Calculated properties

When Tc3Nb3Na2Te6 [P-6] (element: Na) is calculated with a learned potential, harmonic, on a structure that the potential relaxed and DFT didn't, the lowest optical phonon at Γ (negative if imaginary) by a learned potential is 43 cm⁻¹, the highest phonon at Γ without the LO shift by a learned potential is 278 cm⁻¹, the lowest phonon among the waves that double the cell (negative if imaginary) by a learned potential is 22 cm⁻¹, the most imaginary phonon (negative, or 0 if there is none) by a learned potential is 0 cm⁻¹, the top of the phonon spectrum by a learned potential is 281 cm⁻¹ and the mean phonon frequency by a learned potential is 150 cm⁻¹.